Calculated properties

- V2MoAu [P4/nmm], (100) surface, 9.2 Å film: PET-OMat-S (machine-learned potential) surface formation energy 2.23 J/m^2
- (100) orthorhombic VRh surface [Cmmm], 17.3 Å thick: GGA-PBEsol surface formation energy 3.23 J/m^2
- SrMgPt2Zn [I-4m2], (100) surface, 8.3 Å film: r²SCAN surface formation energy 1.10 J/m^2
- Pt3Te2 [R32], (10-11) surface, 14.1 Å film: SCAN+rVV10 (remark: doubtful: it includes the strain energy of another functional's geometry) surface formation energy 0.90 J/m^2
- (100) tetragonal WCo2Pt surface [I-4m2], 9.1 Å thick: HSE06 (remark: doubtful: it includes the strain energy of another functional's geometry) surface formation energy 2.55 J/m^2
- (0001) Ni3Sn-type La3Al surface, 8.1 Å thick: LDA (remark: doubtful: it includes the strain energy of another functional's geometry) surface formation energy 0.99 J/m^2
- (001) cubic platinum dioxide surface [Pa-3], 4.9 Å thick: vdW-DF3-opt2 (remark: doubtful: it includes the strain energy of another functional's geometry) surface formation energy 1.44 J/m^2
- (010) monoclinic Ti2VN3 surface [P21/m], 5.9 Å thick: optB88-vdW (remark: doubtful: it includes the strain energy of another functional's geometry) surface formation energy 2.90 J/m^2
- (001) tetragonal Rb2MgCl2Br2 surface [I4/mmm], 8.4 Å thick: HSE06 surface formation energy 0.07 J/m^2
- (010) orthorhombic Ni5Si2 surface [Cccm], 11.0 Å thick: PET-OMat-S (machine-learned potential) surface formation energy 2.10 J/m^2
- PdCu5Zn6 [Cmmm], (010) surface, 17.2 Å film: r²SCAN surface formation energy 1.49 J/m^2
- (100) tetragonal RbKCaH4 surface [I4mm], 6.6 Å thick: GGA-PBEsol surface formation energy 0.30 J/m^2
- (110) monoclinic SrZnSn2 surface [P21/m], 9.8 Å thick: PET-OMat-S (machine-learned potential) (remark: doubtful: the cells may differ in a second way, such as a distortion that only some of them made, so their differences needn't come from the stated change) surface formation energy 0.41 J/m^2
- (100) orthorhombic CdHg4SSe4 surface [Imm2], 8.6 Å thick: optB88-vdW (remark: doubtful: it includes the strain energy of another functional's geometry) surface formation energy 0.36 J/m^2
- (101) tetragonal Ir4Cu surface [I4/m], 6.4 Å thick: r²SCAN+SOC (remark: doubtful: it includes the strain energy of another functional's geometry) surface formation energy 2.96 J/m^2
- (110) cubic MgRuRhSi surface [F-43m], 10.5 Å thick: LDA (remark: doubtful: it includes the strain energy of another functional's geometry) surface formation energy 2.11 J/m^2